Simulation summary

TiCoGe in P-62m, no. 189, +3.6% isotropic strain within the (0001) plane by DFT (PBEsol) => lowest Γ-point phonon frequency excluding acoustic modes (imaginary reported as negative) -44.64 1/cm
NbRu2Mo3 in Amm2, no. 38 by PET-OMAD-S (machine-learned potential) => lowest Γ-point phonon frequency excluding acoustic modes (imaginary reported as negative) 58.23 1/cm
L10 CoPt by DFT-LDA => lowest Γ-point phonon frequency excluding acoustic modes (imaginary reported as negative) 169.5 1/cm
LiMgPtAs in F-43m, no. 216, constrained to the LiMgPtSb lattice by DFT (r2SCAN) => lowest Γ-point phonon frequency excluding acoustic modes (imaginary reported as negative) -76.80 1/cm